Calculated properties

* glassy SiO2, reaction Si-O + NH3 → Si-NH2 + H-O of one molecule with one Si-O bond, in the product state after cleavage of one typical Si–O bond (length 1.61 Å, Si–O–Si angle 158°, Si center bound to 4 O, departing O to 2 Si): r²SCAN+rVV10 (remark: a learned potential made the glass) Si–O distance (attacked atom to leaving atom) 3.36 Å, Si–N distance (attacked atom to the molecule's N) 1.70 Å, distance between the N of the molecule and the transferred H 1.89 Å, distance between the leaving O and the transferred H 0.98 Å
* amorphous SiO2 with one OH group to six Si (modelled as Si36O75H6), reaction Si-O + NH3 → Si-NH2 + H-O of one molecule with one Si-O bond, at one 1.62 Å bond picked for a low product, with the attacked Si bonded to 4 O, and the leaving O to 2 Si at an angle of 152° to the bond, at the transition state: r²SCAN+rVV10 (remark: the glass is a bond-switching model) Si–O distance (attacked atom to leaving atom) 2.52 Å, Si–N distance (attacked atom to the molecule's N) 1.84 Å, distance between the N of the molecule and the transferred H 1.03 Å, distance between the leaving O and the transferred H 2.10 Å
* porous OSG (SiCOH) network of composition Si27C18O45H54 with three Si atoms for every two methyl groups, reaction Si-O + HBr → Si-Br + H-O of one molecule with one Si-O bond, in the product state after cleavage of one typical Si–O bond (length 1.61 Å, Si–O–Si angle 143°, Si center bound to 4 O, departing O to 2 Si): r²SCAN+rVV10 (remark: the glass is a bond-switching model) Si–O distance (attacked atom to leaving atom) 3.28 Å, Si–Br distance (attacked atom to the molecule's Br) 2.23 Å, distance between the Br of the molecule and the transferred H 2.63 Å, distance between the leaving O and the transferred H 0.96 Å